{"formula": "sodium hydrogen cyanamide (NaCN2H)", "sg": "Pbcm", "xc": "DFT (r2SCAN)", "mh* along c [m_e]": 1.5, "effective mass of holes in the b direction [m_e]": 11, "effective hole mass parallel to a [m_e]": 24}
{"formula": "Sc4P3Se", "sg": "Cmmm", "xc": "DFT (r2SCAN)", "avg. Bader charge (Sc) [e]": 1.70, "avg. Bader charge (P) [e]": -1.80, "avg. Bader charge (Se) [e]": -1.39}
{"formula": "LiCa2SiN3", "sg": "P2_1/c", "xc": "r²SCAN with spin–orbit coupling", "valence-band spin splitting [meV]": 0.00, "coefficient α of the SOC-induced valence-band spin splitting [eV Å]": 0.00, "spin splitting of the conduction band [meV]": 0.00, "k-linear conduction-band spin-splitting coefficient [eV Å]": 0.00}
{"formula": "MgP", "sg": "P42/mnm", "xc": "r²SCAN shifted to the HSE06 gap", "calculated absorption onset relative to the band gap [eV]": 0.78, "direct-transition absorption onset at α = 10 × 10⁴ cm⁻¹ [eV]": 2.79, "absorption coefficient at 589 nm from direct transitions [per μm]": 0.51, "limiting efficiency of a 0.5-micrometre-thick solar cell based on the direct absorption spectrum [%]": 11.2}
{"formula": "LaNi4Au8", "sg": "I4/mmm", "xc": "DFT (r2SCAN)", "density of states at the Fermi energy [per eV per atom]": 0.49}
{"formula": "C4H16Cl6N2Ti", "sg": "Pnnm", "xc": "r²SCAN with spin–orbit coupling", "valence-band spin splitting [meV]": 0.00, "coefficient α of the SOC-induced valence-band spin splitting [eV Å]": 0.00, "spin splitting of the conduction band [meV]": 0.00, "k-linear conduction-band spin-splitting coefficient [eV Å]": 0.00}
{"formula": "C6H15ClN2O", "sg": "P2_1", "xc": "r²SCAN+rVV10", "band gap pressure coefficient [meV/GPa]": 19.1, "calculated hydrostatic deformation potential of the gap (dE_g/dlnV) [eV]": -0.24, "calculated aV (lowest direct gap) [eV]": -0.36, "bulk modulus (K) [GPa]": 12.3}
{"formula": "Ta2Fe3Pt4", "sg": "C2/m", "xc": "DFT (r2SCAN)", "formation energy per atom [eV atom⁻¹]": -0.48}